According to r2SCAN+rVV10, diethyl disulfide adsorbed on clean Ru(0001) surface (in-plane cell area 1.01 nm²) has a nearest-neighbor distance from the molecule's H to surface Ru of 2.16 Å and an adsorbate net charge from Bader analysis of 0.00 e.